slab model of the orthorhombic Pca21 HfO$_2$ (010) surface (free-standing, 6 cation layers), polar axis along c, 2 O replaced by NH on each surface per 26 Å² cell by LDA on r2SCAN+rVV10 geometries (remark: not checked against measurements; the bare film is only metastable) -> energy change from the bare film (per O replaced by NH, taking up NH3 and giving off H2O, negative if favorable) 0.735 eV
Q³ α-cristobalite SiO$_2$(101) surface (4.9 SiOH nm⁻²), band of the Hf-O stretch of O bonded to Hf and Si (mixed with the Si-O stretch of O bonded to Hf and Si; one mode per cell) at the reacting site after the step Hf-O-H* + SiH3(NiPr2) → Hf-O-SiH3* + HNiPr2 (earlier: HfCl4 binds at O-H and loses Cl as HCl, then H2O replaces the grafted group's Cl with OH, releasing HCl (three times)), lateral cell size 1.6 nm² by rev-vdW-DF2 (remark: such values missed their lab check in r2SCAN+rVV10; the product may have lower forms; less sure, as it couples to atoms that were held) -> harmonic wavenumber 381 cm-1